Compound & Space group & System & experiment & Method & Remark & Result \\
\hline
ReMo$_{2}$Si$_{6}$ & #69 & - & - & r2SCAN & - & cell volume per atom 13 Å^3/atom \\
AlAcN$_{2}$ & #59 & - & - & r2SCAN & - & cell volume per atom 14 Å^3/atom \\
Al$_{2}$Zn$_{2}$Pt$_{2}$Mn & #166 & - & - & r2SCAN & - & maximum local moment m$_{max}$ 3.74 μB; spontaneous magnetization 0.00 T; absolute DOS spin polarization at E$_{F}$ 0.00 %; energy change from FM to the most stable non-FM ordering -21 meV per magnetic atom \\
NiMgO$_{2}$ & #123 & - & - & r²SCAN+U & - & bulk modulus B 189 GPa \\
Zr$_{6}$CN$_{3}$(10$\bar{1}$4) surface & #146 & - & - & r2SCAN & - & surface energy 2.2 J/m2 \\
Sc$_{2}$Ge$_{2}$Te$_{5}$ & #164 & - & - & r2SCAN & - & total magnetic moment per atom 0.0 μ_B/atom \\
YZnPO & R-3m & - & - & r2SCAN & - & total magnetic moment per atom 0.0 μ_B/atom \\
MoHg$_{6}$Mg$_{8}$CuTe$_{16}$ & #8 & - & - & r²SCAN+rVV10 & - & modulus of elasticity in shear 12 GPa; Young's modulus of elasticity 33 GPa \\
W$_{11}$TaTi$_{8}$N$_{20}$(20$\bar{3}$) surface & #6 & - & - & r2SCAN & - & surface energy 2.8 J/m2 \\
Sr3LaAl2Ta2O12 & P-4m2 & neutral O vacancy, O-rich & - & r2SCAN & - & E$_{form}$ 6.2 eV \\
ThCa$_{2}$F$_{6}$ & #194 & - & - & DD-r²SCANH with spin-orbit coupling & - & DD-r2SCANH minimum direct gap minus fundamental gap 0.05 eV \\
In$_{3}$Bi$_{2}$O$_{4}$F$_{7}$ & #13 & hydrogen in an interstitial position & - & the study of a defect in DD-RSH-CAM (with r²SCAN+rVV10's lattice and size correction) & - & interstitial H donor level below the CBM (DD-RSH-CAM) 0.62 eV; DD-RSH-CAM acceptor ionisation energy of the defect, measured from the valence band edge 4.60 eV; deepest defect level from the nearest band edge (DD-RSH-CAM) 0.62 eV; DD-RSH-CAM defect formation energy of the +1 hydrogen interstitial at the valence band edge (relative to gaseous H$_{2}$) -2.87 eV \\
Ca3WO6 & R-3 & - & Ca3WO6 (P21/c): formation enthalpy -2933 kJ/mol, or -3.0399 eV/atom (298 K) & r²SCAN+rVV10 & - & ΔE$_{f}$ -3.1 eV atom⁻¹ \\
GaBiSe$_{3}$ & #40 & - & - & HSE06 & - & calculated band gap 1.9 eV \\
ZnIr$_{2}$Co & #187 & - & - & r2SCAN & - & modulus of elasticity in shear 132 GPa; Young's modulus of elasticity 338 GPa \\
GaTi$_{4}$ZrHfCsSi$_{9}$Te$_{2}$ & #6 & - & - & r²SCAN+rVV10 & - & modulus of elasticity in shear 74 GPa; Young's modulus of elasticity 178 GPa \\
CuLaSi & #194 & - & - & r2SCAN & - & modulus of elasticity in shear 48 GPa; Young's modulus of elasticity 121 GPa \\
Be7C2N2 & Pmma & - & - & a learned potential, on a structure that the potential relaxed and DFT didn't & - & MLIP-relaxed volume (no DFT relaxation) 6.71 Å^3/atom; ΔE$_{f}$ with both energy and relaxation from an ML potential instead of DFT -0.688 eV atom⁻¹; energy relative to competing phases from a machine-learning potential, on a geometry optimized with the potential but not with DFT 60 meV atom⁻¹ \\
rocksalt PbS & - & - & density 7.6 g/cm³ (cubic, 298 K), cohesive energy 574.2 kJ/mol, or 2.976 eV per atom (standard enthalpy of atomisation at 298 K) & r²SCAN+rVV10 & - & mass density 7.56 g/cm³; energy above the convex hull of competing phases -355 meV atom⁻¹; cohesive energy (E$_{coh}$) 3.74 eV atom⁻¹ \\
Gd12Al17Si3O45N3 & P1 & - & - & HSE06 & - & calculated smallest direct band-gap energy E$_{g}$,dir 4.16 eV; bandgap calculated with spin–orbit coupling (SOC) 4.16 eV \\
CaSn2Bi & Cmcm & (041) surface & - & r²SCAN+rVV10 & - & surface energy 0.6 J/m2 \\
SnCoMn$_{2}$(112) surface & #44 & - & - & r2SCAN & - & r2SCAN molecular adsorption energy of NH$_{3}$ -0.64 eV \\
FeNi15Cu4 & P4/n & (001) surface & - & RPBE & on (001), nearest to Cu and Fe & E$_{a}$(CO$_{2}$(g) dissociative adsorption, RPBE) 1.02 eV; RPBE transition-state energy for CO$_{2}$ dissociation 1.02 eV; E$_{ads}$(dissociated CO$_{2}$, adjacent fragments, RPBE) 0.40 eV \\
AlFeTh & #189 & - & - & r2SCAN & - & maximum local moment m$_{max}$ 2.39 μB; spontaneous magnetization 0.00 T; absolute DOS spin polarization at E$_{F}$ 0.00 %; energy change from FM to the most stable non-FM ordering -94 meV per magnetic atom \\
SnVO2 & R-3m & - & - & r2SCAN & the magnetic order is undecided & total magnetic moment per atom 0.0 μ_B/atom \\
CaInOHS$_{2}$ & #164 & - & - & HSE06+D3 & - & cell volume per atom 17 Å^3/atom \\
Pt$_{3}$NiCo$_{2}$ & #11 & - & - & r2SCAN & - & cell volume per atom 13 Å^3/atom \\
BeRuTi$_{2}$ & #123 & - & - & r2SCAN & - & total magnetic moment per atom 0.0 μ_B/atom \\
ZrMgAs$_{2}$(01$\bar{1}$2) surface & #164 & - & - & r2SCAN & - & work function φ 4.3 eV \\
AlGaSc$_{2}$Te$_{6}$ & #11 & - & - & r2SCAN & - & ΔE$_{f}$ -1.0 eV atom⁻¹ \\
Si$_{15}$C$_{13}$O$_{4}$(001) surface & #119 & - & - & band alignment in G0W0 (on r²SCAN's bands) & - & G₀W₀ ionisation potential (IP) 7.49 eV; depth of the G0W0 conduction band minimum below the vacuum level at the most stable surface 4.48 eV \\
Ni11Pt20Cu4Au4Zn3 & Cmmm & - & - & r2SCAN & the magnetic order is undecided & total magnetic moment per atom 0.4 μ_B/atom \\